TiNa2RbCsTe4 (P2) by r2SCAN meta-GGA -> mean bond length at the Cs site for 14-fold coordination 4.351 Å, mean bond length at the Rb site for 14-fold coordination 4.301 Å